diamond cubic Si in Fd-3m, Bi on Si's site next to Te on Si's site, net spin 0 μB at charge +1 and 1 μB at charge 0 by HSE (remark: it has rearranged away from the named sites; depends on the cell's size) → total mass-weighted distortion ΔQ (+1/0) 0.77 amu^½ Å, maximum atomic displacement between charge states +1 and 0 0.05 Å
gaseous Mn(MeCp)(CO)2, name: dicarbonyl(methylcyclopentadienyl)manganese by G0W0@ωB97X-D3(BJ)//ωB97X-D3(BJ) (remark: not checked against measurements; a ground state's spin is unsure) → electron binding energy of occupied level 1, numbered downward from the highest with degenerate levels taken together 6.8 eV, electron binding energy of occupied level 2, numbered downward from the highest with degenerate levels taken together 7.2 eV, electron binding energy of occupied level 3, numbered downward from the highest with degenerate levels taken together 7.4 eV, electron binding energy of occupied level 4, numbered downward from the highest with degenerate levels taken together 7.9 eV, electron binding energy of occupied level 5, numbered downward from the highest with degenerate levels taken together 8.1 eV, electron binding energy of occupied level 6, numbered downward from the highest with degenerate levels taken together 8.5 eV
rock-salt magnesium oxide, complex formed by a B-on-Mg substitution and a Ti-on-Mg substitution, charge +3, atom: O with 1 Ti at 1.92 Å and 4 Mg at 2.07 to 2.20 Å, 1.9 Å from the defect by HSE06 ΔSCF on r²SCAN geometries (remark: such values missed their lab check) → O 1s core-level binding energy shift from the defect-free crystal 1.34 eV
Si-site Cu at the commensurate tetragonal WSi₂(110)/TiN(111) heterointerface, Ti-terminated on the TiN side, solute coverage 1 atom per 0.71 nm², 4:9 coincidence cell, 0.2° rotation, TiN strained 1.2% and 0.4% by r²SCAN (remark: this method missed its lab check; an idealized interface, with no sites tried inside the TiN; the conductor would break within itself first) → Rice-Wang ΔW_sep per solute, solute retained on the cleaved WSi₂ surface (< 0 embrittling) -0.40 eV, shift in the work of separation per unit interface area due to segregation, for cleavage leaving the solute on WSi₂ -0.09 J m⁻²
alpha-Al2O3 in R-3c, Mg on Al's site next to Si on Al's site, charge -1, spin 1/2, about C1 symmetry, nucleus: O with 3 Al at 1.80 to 1.92 Å, 2.34 Å from the atom with the most spin by HSE (remark: this charge is never the stable one) → smallest-magnitude principal value of the ¹⁷O hyperfine tensor -89.7 MHz, intermediate-magnitude principal value of the ¹⁷O hyperfine tensor -89.8 MHz, ¹⁷O A-tensor eigenvalue of largest magnitude -126 MHz, core correction A1c to the ¹⁷O Fermi-contact hyperfine coupling 8.29 MHz
a-Ga₂O₃, Ga atom (bonded to 5 O; 3.72 Å from the defect) at an O vacancy with one H 2.3 Å away (charge -1; as H on metal; the missing O was bonded to 3 Ga; the metals nearest to the vacant site are Ga at 1.0 Å, Ga at 1.7 Å, Ga at 3.0 Å, Ga at 3.5 Å and Ga at 3.6 Å) by HSE06 on r²SCAN geometries (remark: such values missed their lab check; a learned potential made the glass; metals trap two of the electrons; includes a lasting rearrangement of the glass; the sign means little, as η is near 1) → ⁷¹Ga quadrupole coupling C_Q (eQV_zz/h) -15.1 MHz
the transition state of the gas-phase protolysis Cu(P(CH3)3)Cp + HI → Cu(P(CH3)3)I + CpH, singlet path by ωB97X-D3(BJ) → H-C distance (forming bond) 1.87 Å, Mayer bond order of the developing hydrogen–carbon bond 0.14
SnO2 in P42/mnm, rutile-type structure, in shear on (010) along [001], other stresses relaxed by r²SCAN → relative volume change at 1.4% shear strain 0.0 %, relative volume change at 3.5% shear strain 0.0 %, relative volume change at 7% shear strain 0.2 %, relative volume change at 10.5% shear strain 0.3 %, relative volume change at 14% shear strain 0.5 %, relative volume change at 17.5% shear strain 0.6 %
amorphous Ga-Zn oxide (Ga:Zn = 1:1), O atom (bonded to 2 Ga and 1 Zn; 3.86 Å from the defect) at interstitial H (charge -1; as H on metal; nearest metals Zn at 1.7 Å, Zn at 1.8 Å, Zn at 2.3 Å, Zn at 2.4 Å and Zn at 2.7 Å) by r²SCAN (remark: such values missed their lab check; a learned potential made the glass; usually not the lowest form at this charge; includes a lasting rearrangement of the glass) → ¹⁷O C_Q 5.70 MHz, quadrupolar asymmetry 0.81
α-cristobalite SiO₂(101) surface with 4.9 single silanol groups/nm², reaction O-Ta(OEt)4* + H2O → O-Ta(OH)(OEt)3* + EtOH (co-reactant's ligand exchange; following O-H* + Ta(OEt)5 → O-Ta(OEt)4* + EtOH; the grafted Ta is bonded to one O and one OH of the surface), 1.63 nm² surface cell by r²SCAN+rVV10 → saddle-point distance R(Ta···O) of the bond formed in the reaction 2.13 Å, H-O distance at the transition state (a bond that the reaction forms, shorter of two) 1.05 Å, H-O distance at the transition state (a bond that the reaction forms, longer of two) 1.27 Å, transition-state O-H bond length, shorter of the two bonds broken 1.13 Å, transition-state O-H bond length, longer of the two bonds broken 1.47 Å, saddle-point distance R(Ta···O) of the bond broken in the reaction 2.23 Å
SiF₃-NHSiF₃ + HF reaction in water (Si–N bond breaking, silicon nitride cluster model), plus 3 explicit H2O, etchant conc. 1 M, proceeding associatively by LC-ωPBE-D3(BJ)/SMD//B3LYP-D4 (remark: this method missed its lab check) → G(TS4) − G(separated reactants) for Si–N cleavage with H transfer at 25 °C -17.2 kJ mol⁻¹, ΔG of the product complex vs. separated reactants (25 °C) -35.3 kJ mol⁻¹
NbAl3 in I4/mmm, dissolved Os, rich limits set by the pure elements or spontaneous vacancies, ignoring other compounds by r²SCAN (remark: this method missed its lab check) → equilibrium activation energy Q for diffusion via Al vacancies in the Nb-rich limit, measured from its lowest-energy site 2.85 eV, activation energy for Al-vacancy-mediated diffusion at equilibrium under Al-rich conditions, referenced to the most stable site 5.77 eV
Mo_Ti at the (113) twin boundary in C54 TiSi₂, one solute per 0.72 nm² of boundary, lattice parameters ordered a < b < c by RPBE (remark: not checked against measurements; the fracture surfaces are metastable) → Δ(2γ_int) per solute atom in the Rice-Wang model, solute in the as-cleaved position (negative = embrittling) 0.41 eV
amorphous Ga-Zn oxide (Ga:Zn = 5:1), O atom (bonded to 3 Ga; 3.87 Å from the defect) at an O vacancy with one H 4.0 Å away (charge +1; as H on metal; the missing O was bonded to 3 Ga; the metals nearest to the vacant site are Ga at 1.7 Å, Ga at 2.1 Å, Ga at 2.4 Å, Ga at 3.0 Å and Ga at 3.4 Å) by r²SCAN (remark: not checked against measurements; a learned potential made the glass; includes a lasting rearrangement of the glass; without the cell's charged background, about 0.2 eV higher per unit of positive charge; with the core hole its sign may differ) → initial-state O 1s core-level binding energy shift relative to the O average in the defect-free film 0.33 eV, initial-state O 1s core-level binding energy shift relative to the same atom in the defect-free structure -0.03 eV
Al₃Ni₂ in P3̄m1, In-on-Ni substitution by optB86b-vdW on r²SCAN geometries (remark: not checked against measurements) → solution energy of In relative to bulk In and bulk Ni 2.92 eV
reaction Ru(CH2CHCHCH2)(PhEt)* → Ru(CH2CHCHCH)(PhEt)* + H* on Ru(10-15) precovered with 5.9 O per nm², 1.69 nm² cell, PhEt: ethylbenzene by optB88-vdW//rev-vdW-DF2 (remark: the same calculation in rev-vdW-DF2 missed its lab check on clean surfaces' barriers; the layer rearranges into a higher form than its reference, and a lower one may exist; the search may have missed a lower arrangement of the layer; it binds differently on the clean surface) → change in transition-state energy from the clean surface, with both energies relative to the gas 1.36 eV
amorphous In-Ga-Zn-O (In:Ga:Zn = 4:1:1), O atom (bonded to 2 In and 1 Zn; 3.60 Å from the defect) at interstitial H (charge -1; as H on metal; nearest metals Zn at 1.6 Å, In at 1.9 Å, Ga at 2.8 Å, In at 2.9 Å and Ga at 3.0 Å) by r²SCAN (remark: such values missed their lab check; a learned potential made the glass; usually not the lowest form at this charge; includes a lasting rearrangement of the glass) → ¹⁷O C_Q 5.65 MHz, quadrupolar asymmetry 0.80
zinc-blende gallium arsenide, Os-on-Ga substitution, N↑ − N↓ equivalent to 0 μB at q = +1 and 1 μB at q = 0 by DD-r²SCAN + one-dimensional multiphonon theory with HSE06 coupling (remark: from an extrapolated curve; other routes probably dominate; such values missed their lab check badly, and real capture can be far faster) → direct multiphonon electron capture cross-section at 300 K, charge state +1 1.9e-19 cm²
Ge(100)-2×1 surface saturated with H–Ge–Ge–OH dimers, all oriented the same way within a row, Cl atom (in BCl2; bonded to B; one of 2 alike) of reacted BCl3 (split into BCl2HO (with OH from the slab, with no bond to the surface) and Cl (on Ge)), areal coverage of 0.78 per square nanometer by r²SCAN ΔSCF on r²SCAN+rVV10 geometries (remark: its lab check passed, but had no case like this; other products may be lower) → binding energy Eb of the chlorine 2p3/2 level with respect to the vacuum level of the surface without adsorbates (calibrated to one measured line) 204.56 eV
bare (100) surface of TiN, ordered monolayer of the alcohol C12H26O (R-OH → RO* + ½ H2, R = dodecyl) by BEEF-vdW on rev-vdW-DF2 geometries (remark: this kind of calculation missed its lab check) → surface coverage that minimizes the energy per molecule (out of 3.2, 3.74 and 4.48) 4.48 molecules/nm²
hydroxylated (0001) surface of hexagonal La₂O₃ with 10.0 OH groups per nm², C atom (in CH4AlO; bonded to 3 H and Al) of the adsorbed product of the step O-AlMe2* + H2O → O-AlMe(OH)* + CH4 (earlier: AlMe3 monomer binds at O-H and loses Me as CH4), areal coverage of 0.83 per square nanometer by r²SCAN on r²SCAN+rVV10 geometries (remark: one of several forms of this termination; the surface is metastable, as it has a lower form; the product may have lower forms; a little less sure, as it converged slowly) → final-state partial charge on C from Bader analysis, including the charge of the core hole -1.35 e, core-hole-induced increase in the adsorbate's Bader electron count (overestimates CT) 0.12
H transfer to the surface, Mo((CH₃)₃CN)2(N(CH₃)₂)2* → Mo((CH₃)₃CN)2(CH₃NCH₂)(N(CH₃)₂)* + H*, on the (110) surface of molybdenum carrying 4.6 preadsorbed CN per nm², 1.75 nm² surface supercell by harmonic transition-state theory on optB88-vdW//rev-vdW-DF2 (remark: the same calculation in rev-vdW-DF2 missed its lab check on clean surfaces' barriers; the surface itself rearranges; the layer rearranges into a higher form than its reference, and a lower one may exist) → base-10 logarithm of the forward reaction rate constant in s⁻¹ at 200 °C 7.7, base-10 logarithm of the forward reaction rate constant in s⁻¹ at 300 °C 8.7, base-10 logarithm of the forward reaction rate constant in s⁻¹ at 400 °C 9.4, common logarithm of the reaction probability per surface collision from the gas phase at 300 °C, layer blocking not included 0.0
OH⁻-mediated Ge–Si bond scission in the SiGe model cluster GeH₂(SiH₃)-SiH₃ in water, microsolvated by 4 additional H2O, c(etchant) = 1 mol/L, direct path without an adduct by PBE0-D3(BJ)/SMD//B3LYP-D4 (remark: this method missed its lab check) → ΔG of the reactant complex vs. separated reactants (25 °C) 30.1 kJ mol⁻¹, Gibbs free energy of the intermediate (bond cleaved, new group on the central atom) relative to the separated reactants at 25 °C 107.7 kJ mol⁻¹, G(TS2) − G(separated reactants) for H transfer at 25 °C 117.4 kJ mol⁻¹, ΔG of the product complex vs. separated reactants (25 °C) 36.5 kJ mol⁻¹
5-atom W cluster on the bare m-ZrO₂(1̄11) surface, no reaction with the surface by r²SCAN+rVV10 (remark: this method missed its lab check; rests on an intact structure that is metastable against reacting with the surface) → energy change on going from the flat-lying to the heaped or upright form -1.11 eV